Calculated properties

polar orthorhombic (Pca21) ZrO₂ with La on 3.12% of the cation sites and Ta on 3.12% of the cation sites, 0 GPa, Zr₃₀LaTaO₆₄ quasirandom supercell, single configuration, single domain, 1-axis on the long axis, 3-axis on the polarization vector as defined from cubic fluorite
functional: r2SCAN+rVV10
remark: not checked against measurements
elastic constant C44: 86 GPa
elastic constant C55: 86 GPa
elastic constant C66: 121 GPa

one H2 molecule on free-standing monolayer h-BN with a single N vacancy, the relaxed defect's two sides differ, and one is called the upper, in its physisorption well on the upper side
functional: r2SCAN+rVV10
remark: the molecule can also react with the sheet
H-H bond length in the molecule: 0.745 Å
largest displacement of an atom of the sheet: 0.01 Å
net spin moment: 1 μB

β-Ga2O3 (C2/m), C on O's site, charge 0, at a 3-fold site of O, Cs symmetry
functional: PBEsol at r2SCAN's lattice
bond length C-O (at the defect): 1.571 Å

bare, unpassivated (110) RuAl, Cl atom (bonded to B) of intact adsorbed BCl3, areal coverage of 1.00 per square nanometer
functional: PBEsol ΔSCF on r2SCAN+rVV10 geometries
remark: not checked against measurements; at best metastable, as a reacted form is lower; a charge-transfer final state, so the main line may lie higher
core-level Cl 2p3/2 binding-energy shift (relative to Cl bonded to B in gaseous BCl3, after adding the adsorbate-free surface's work function): -1.45 eV

amorphous TiO₂ with 4.1 OH per 100 Å² of surface, reaction SiMe3(NMe2) → SiMe3* + NMe2* (SiMe3(NMe2) = (dimethylamino)trimethylsilane), 1.46 nm² supercell, gas pressure 10 Pa
functional: transition-state theory on HSE06-D3(BJ)//r2SCAN+rVV10
remark: r2SCAN+rVV10 missed its lab check on sticking probabilities; one patch of a glass that a learned potential made; with estimated vibrations
log10 of the rate constant of the reaction from the adsorbed state in s⁻¹ (250 °C): 3.3

Ta(CH₃)₃Cl₂* + AlI₃* → Ta(CH₃)₃Cl* + AlClI₃* step on the (110) surface of Al₃Ta with Al termination
functional: rev-vdW-DF2
remark: this method puts whole depositions too far uphill; an adsorbed state has a lower form, perhaps behind a barrier; a bond is so stretched that an adsorbate may be little more than its pieces
reaction energy (each species adsorbed separately): -1.24 eV

α-quartz silicon(IV) oxide (No. 154), Cu–N complex (Cuᵢ–N_{O}), charge 0, atom: Si with 3 O at 1.63 to 1.64 Å and 1 N at 1.66 Å, 1.7 Å from the defect
functional: PBEsol ΔSCF on r2SCAN geometries
remark: such values missed their lab check; the frozen core may make Si's shifts 10 to 20% too large
core-level Si 2p binding-energy shift (relative to the perfect crystal): -0.97 eV

a-In–Ga–Zn–O with cation ratio In:Ga:Zn = 1:3:2, Ga atom (neighbours O at 1.84, 1.85, 1.85 and 1.87 Å; nearest metal Ga at 2.96 Å), melt-quench model no. 7, without defects
functional: DFT (r2SCAN)
remark: not checked against measurements; a learned potential made the glass
initial-state Ga 1s binding-energy shift (relative to its element's mean in the defect-free film): 0.12 eV

two-HF pathway for Si–N cleavage of the silicon nitride model cluster Si(OH)₃-N(SiH₃)₂ in water, microsolvated by 3 additional H2O, c(preassociated etchant) = 1 mol/L, associative path
functional: r2SCAN-D4/SMD//B3LYP-D4
remark: this method missed its lab check
Gibbs energy of the fourth transition state relative to the separated reactants (Si-N breaks and 2 H transfers, 25 °C): 37.0 kJ/mol
Gibbs energy of the product complex relative to the separated reactants (25 °C): -28.4 kJ/mol

monolayer MoS2 on a polar monolayer of CuGaP2Se6, 2×2 on 1×1 cells, the polar layer strained to fit, the polar layer's dipole towards MoS2, which lies on its side with the Cu
functional: r2SCAN+rVV10
remark: not checked against measurements
valence band offset (MoS2's edge minus the polar layer's): -0.355 eV
valence band edge of MoS2 relative to the vacuum below the polar layer: -6.379 eV
conduction band offset (MoS2's edge minus the polar layer's): 0.077 eV
conduction band edge of MoS2 relative to the vacuum below the polar layer: -4.635 eV

AlN(101̄0) surface with one NH₂ bonded to each topmost Al atom and one H to each topmost N atom, reaction N-AlMe(OiPr)* + N → N-AlMe(OCMe2)* + NH (hydrogen abstraction by a radical; following N-H* + AlMe2(OiPr) → N-AlMe(OiPr)* + CH4; the grafted Al is bonded to one N and one NH2 of the surface), 0.93 nm² supercell
functional: r2SCAN+rVV10
remark: not checked against measurements
activation barrier (from the adsorbed state): 0.38 eV
transition-state energy (relative to the separated reactants): 0.27 eV
reverse barrier (from the adsorbed products): 0.19 eV
overall barrier (largest rise from any state to a later one, desorption included): 0.47 eV

HfSi(210) surface reaction CH₃CH₂CH₃* → CH₃CH₂CH₂* + H* (Si-terminated slab, cell edges b < c < a)
functional: r2SCAN+rVV10//rev-vdW-DF2
remark: not checked against measurements
reaction energy (each species adsorbed separately): 0.63 eV

Se + Pb system (two neutral atoms in free space), lowest-energy spin-unrestricted solution found
functional: scalar-relativistic r2SCAN
expectation value of S² (0.35 Å apart): 0.00
expectation value of S² (0.4 Å apart): 2.00
expectation value of S² (0.45 Å apart): 2.18
expectation value of S² (0.5 Å apart): 1.02
expectation value of S² (0.6 Å apart): 2.01
expectation value of S² (0.7 Å apart): 0.00

W (Im-3m), W vacancy at the top of the slip by 1/2[1-11] on (110)
functional: DFT (r2SCAN)
remark: not checked against measurements; the reference site may not be converged
segregation energy (on the site nearest the fault plane, negative if bound): -0.958 eV

wurtzite Al₀.₆₇Sc₀.₃₃N(0001) thin-film capacitor with its top and bottom Al(111) electrodes shorted together, 16 cation planes thick, ordered alloy with zigzag chains of the rarer cation, fcc Al strained to fit the film, abrupt single-domain model, at the interface that the polarization points away from
functional: r2SCAN+rVV10
remark: not checked against measurements; an electrode reconstructed
areal density of contacts from the film's N to the electrode's Al: 10.9 per nm²
shortest length of contacts from the film's N to the electrode's Al: 1.92 Å
mean length of contacts from the film's N to the electrode's Al: 1.94 Å
areal density of contacts from the film's Sc to the electrode's Al: 14.5 per nm²
shortest length of contacts from the film's Sc to the electrode's Al: 2.96 Å
mean length of contacts from the film's Sc to the electrode's Al: 3.24 Å

transition state for diffusion of C into the Al-terminated θ-CuAl2(001) surface, 1.4 × 10¹⁴ C atoms/cm², between the preferred adsorption site and the preferred site up to 2.15 Å below the surface
functional: rev-vdW-DF2
vibrational frequency of C in the fixed host (lower of two modes across the path): 393 cm⁻¹
vibrational frequency of C in the fixed host (higher of two modes across the path): 689 cm⁻¹

MgO (magnesium monoxide), P incorporated on the O sublattice (PO), neutral charge state with 1 unpaired electron
functional: PBEsol (partly with r2SCAN force constants) + T-matrix and Boltzmann transport
remark: the same calculation in r2SCAN missed its lab check; leaves out scattering by the defect's spin or reorientation; the change in the bonds probably reaches beyond the atoms calculated; sensitive to a small gap between the defect's levels
lattice thermal conductivity at 300 K (1e17 defects/cm³): 54.2 W/(m K)
lattice thermal conductivity at 300 K (1e18 defects/cm³): 53.6 W/(m K)
lattice thermal conductivity at 300 K (1e19 defects/cm³): 49.3 W/(m K)
lattice thermal conductivity at 300 K (1e20 defects/cm³): 32.2 W/(m K)
lattice thermal conductivity at 300 K (1e21 defects/cm³): 11.7 W/(m K)

O at the Σ13 (510)[001] symmetric tilt grain boundary in bcc Mo, areal solute density 1/0.76 nm⁻²
functional: RPBE
remark: only its sign in r2SCAN was checked against measurements
Rice-Wang change in the work of separation per solute atom (negative if embrittling) (solute left where the cleavage finds it): -1.33 eV

monoclinic zirconium(IV) oxide, Mg–C complex (MgZr–CO), charge state +4, 3-fold coordinated O site, C1 symmetry
functional: RPBE at r2SCAN's lattice
mean distance from C to 2 O neighbours (for the defect's C): 1.276 Å

wurtzite Al₀.₆₇Sc₀.₃₃N(0001) thin-film capacitor with its top and bottom Pt(111) electrodes shorted together, 8 cation planes thick, ordered alloy with zigzag chains of the rarer cation, fcc Pt strained to fit the film, single domain, with 1 N added for each outermost cation at its top interface, polarized away from the top interface
functional: RPBE on r2SCAN+rVV10 geometries
remark: not checked against measurements; an interface reacted
out-of-plane electric field in the film (negative if it opposes the polarization): -0.7 MV/cm

aqueous cleavage of the Si-O bond of Si(OSi(OH)3)F2-OSi(OH)3 (a cluster model of SiO2) by F⁻, 1 M etchant, 3 more waters treated explicitly, associative channel
functional: ωB97M-V/SMD//B3LYP-D4
remark: this method missed its lab check
Gibbs energy barrier at 25 °C (largest rise from the reactants or any minimum reached first): 48.1 kJ/mol
log10 of the Eyring rate per bond in s⁻¹ (25 °C, 1 mol/L of etchant): 4.4
log10 of the second-order Eyring rate constant per bond in L mol⁻¹ s⁻¹ (25 °C, dilute limit): 7.0

gaseous WO2(NMe2), name: (dimethylamido)dioxotungsten
functional: PBE0-D3(BJ)//ωB97X-D3(BJ)
remark: not checked against measurements
vertical ionization energy: 8.73 eV
adiabatic ionization energy: 8.09 eV
vertical electron affinity: 1.48 eV
adiabatic electron affinity: 1.62 eV
anion vertical detachment energy: 1.71 eV

Xe + Hf system (two neutral atoms in free space), lowest-energy spin-unrestricted solution found
functional: scalar-relativistic r2SCAN
expectation value of S² (0.9 Å apart): 0.00
expectation value of S² (1 Å apart): 0.00
expectation value of S² (1.1 Å apart): 0.00
expectation value of S² (1.2 Å apart): 0.00
expectation value of S² (1.3 Å apart): 2.01
expectation value of S² (1.4 Å apart): 6.02

(0001)-oriented β-Si₃N₄ with surface concentrations of 6.0 × 10¹⁴ NH₂/cm² and 6.0 × 10¹⁴ NH/cm², O atom (in C3H9AlNO; bonded to C and Al; accepting 2 H bonds from N) of the adsorbed product of the step N-AlMe(OiPr)* + NH3 → N-Al(NH2)(OiPr)* + CH4 (earlier: AlMe2(OiPr) monomer binds at N-H and loses Me as CH4), areal coverage of 0.67 per square nanometer
functional: r2SCAN ΔSCF on r2SCAN+rVV10 geometries
remark: not checked against measurements; the product may have lower forms
core-level O 1s binding-energy shift (relative to O bonded to C and Al in gaseous AlMe2(OiPr)): -1.95 eV
initial-state part of the O 1s shift (relative to O bonded to C and Al in gaseous AlMe2(OiPr)): -0.80 eV
final-state (screening) part of the O 1s shift (relative to O bonded to C and Al in gaseous AlMe2(OiPr)): -1.15 eV

near-interface regular Al–O bond, a-Al₂O₃ on a-SiO₂, 0.6 Å into the amorphous Al2O3 from interface 1, total charge 0, reaction: Al-O + H2 → Al-H + H-O
functional: DFT (r2SCAN)
remark: one path at one site in one model; not checked against measurements
energy of the initial state relative to the neutral site alone and H2 in the gas: 0.18 eV
energy of the transition state relative to the neutral site alone and H2 in the gas: 2.20 eV
energy of the final state relative to the neutral site alone and H2 in the gas: 1.52 eV

InAs (space group F-43m) doped with 5.6×10²⁰ cm⁻³ Tl occupying 3.12% of the In sublattice, periodic dopant array, charge state q = 0, cell fixed to the undoped r2SCAN+rVV10 lattice, no SOC
functional: HSE06 on r2SCAN geometries
remark: not checked against measurements
band velocity relative to the undoped band's (corrected for the array's band folding, conduction band, at the level that one electron per dopant would reach): 0.99
spectral weight kept by the unfolded band (conduction band, at the level that one electron per dopant would reach): 95 %
share of the band on Tl (conduction band, at the level that one electron per dopant would reach): 4.5 %
share of the band on the replaced atom before doping (conduction band, at the level that one electron per dopant would reach): 1.9 %

surface reaction SiCl* + H* → HCl* + Si* on the Si-terminated TaSi₂(101̄2) surface
functional: r2SCAN+rVV10//rev-vdW-DF2
remark: the same calculation in rev-vdW-DF2 missed its lab check
activation barrier from the separately adsorbed reactants: 1.99 eV

gaseous CF3O, name: trifluoromethoxy radical
functional: binary-encounter-Bethe (BEB) theory on Hartree-Fock orbitals with an ωB97M-V threshold
peak total electron-impact ionization cross section: 5.25 Å²

dipolar dissociation (DD) channel e⁻ + GeClBr → Br⁻ + [GeCl]⁺ + e⁻ (gas phase)
functional: ωB97M-V//ωB97X-D3(BJ)
remark: not checked against measurements
thermochemical threshold energy at 0 K: 7.46 eV

amorphous Ga-Zn-O with Ga:Zn = 1:1, Zn atom (bonded to 4 O; 3.47 Å from the defect) at an O vacancy holding one H (charge -1; as H on metal; the missing O was bonded to 2 Ga and 2 Zn; nearest metals Zn at 1.9 Å, Ga at 2.1 Å, Ga at 2.1 Å, Zn at 2.2 Å and Zn at 3.2 Å)
functional: HSE06 on r2SCAN geometries
remark: such values missed their lab check; a learned potential made the glass; metals trap two of the electrons, and in HSE06 such forms are almost never as stable as charge +1
quadrupole coupling C_Q of ⁶⁷Zn: -12.8 MHz

gaseous PtF5⁻, singlet, anion of: platinum pentafluoride
functional: ωB97X-D3(BJ)
zero-point energy: 0.277 eV
lowest harmonic wavenumber: 106 cm-1
highest harmonic wavenumber: 694 cm-1

pristine (100) surface of TiN, acetone adsorbed, 1.16 nm² supercell, gas pressure 10 Pa
functional: transition-state theory on r2SCAN+rVV10
remark: not checked against measurements
log10 of the equilibrium fractional coverage by the intact molecule, ignoring reactions (250 °C): -2.1